Simulation summary

1. Rb₂AgNbS₄ (Fddd), antisite rubidium on the silver sublattice: r2SCAN+rVV10 with HSE06 band edges number of unpaired spins in charge state +1 1, number of unpaired spins in charge state 0 0.00